crystal	symmetry	theory	result
BaBi2CaMg4Sb2	Cm, #8	DFT (r2SCAN)	mean distance from Ba to its 6 nearest neighbours 3.471 Å; mean distance from Ca to its 6 nearest neighbours 3.398 Å
Ba2Pb3S6Sn	C2, #5	hybrid DFT (HSE06)	mean distance from Ba to its 6 nearest neighbours 3.136 Å; mean distance from Pb to its 6 nearest neighbours 3.027 Å
BaCa2Sr3F6	C2/m	DFT (r2SCAN)	mean distance from Ba to its 6 nearest neighbours 2.685 Å; mean distance from Ca to its 6 nearest neighbours 2.450 Å
Ba5S2Se4Sr	C2/m, #12	DFT (r2SCAN)	mean distance from Ba to its 6 nearest neighbours 3.273 Å; mean distance from Sr to its 6 nearest neighbours 3.190 Å
Ba2Hf3S8	C2/m, #12	DFT (r2SCAN)	mean distance from Ba to its 6 nearest neighbours 3.118 Å
Ba3Pb2SnS6	C2	hybrid DFT (HSE06)	mean distance from Ba to its 6 nearest neighbours 3.158 Å; mean distance from Pb to its 6 nearest neighbours 3.057 Å
BaNbO7SrTa	P1, #1	DFT (r2SCAN)	mean distance from Ba to its 6 nearest neighbours 2.639 Å
Ba3Sr3S2Se4	C2	DFT (r2SCAN)	mean distance from Ba to its 6 nearest neighbours 3.240 Å; mean distance from Sr to its 6 nearest neighbours 3.153 Å
BaSe3Sr5Te3	Cm, #8	DFT (r2SCAN)	mean distance from Ba to its 6 nearest neighbours 3.348 Å; mean distance from Sr to its 6 nearest neighbours 3.265 Å